DFT results

We ran DFT (PBEsol) on Si-site Sn (Sn_Si) in hexagonal Mn5Si3 (space group P6_3/mcm) (1 out of 12) (remark: doubtful: the cells may be in different spin or electronic states, so their differences needn't come from the stated change) and found that its substitution energy is 2.85 eV.